{"formula": "MgAsO3", "sg": "R-3, no. 148", "xc": "r²SCAN", "atomic volume [Å³/atom]": 11}